Simulation summary

compound, symmetry, case, measured, theory, remark, result
Pb2HfNbO6, Fm-3m, -, -, DFT (PBEsol), -, heat of formation -2.28 eV atom⁻¹
indium metal (In), I41/amd, -, -, PBEsol+D3, -, DOS near EF (about ±0.2 eV) 0.529 states/eV per atom; avg. Fermi velocity vF 13.16 10⁵ m/s
ZrWO5, Pm, +1% biaxial strain in the (001) plane, -, GLLB-SC, doubtful, average electron effective mass 0.84 m_e
Fe2Co3Ni3 intermetallic, Fmmm, uniaxial strain ∥ [010]: -1.5%, -, DFT (PBEsol), -, d_max from Fe to its first coordination shell 2.479 Å; mean ε_trans 0.596 %
VSnS4, Cmmm, at 1 GPa, -, DFT (PBEsol), -, volume 20.0 Å3/atom
calcium tellurite (CaTeO3), P21/m, -, CaTeO3 (phase not stated): formation enthalpy = -1123 kJ/mol, DFT (PBEsol), -, heat of formation -1.98 eV atom⁻¹
Cd2GaTaBi4 intermetallic, Pmm2, -, -, PET-OMat-S (machine-learned potential), without LO-TO splitting, highest optical phonon frequency at Γ 164 cm⁻¹
Si2CN4, Aea2, "biaxial ε∥ = +2.4%, (001) plane", -, PET-MAD-S 1.6 (machine-learned potential), -, strain energy Es 19.13 meV per atom; average of the two in-plane principal stresses (tension taken as positive) 9.546 GPa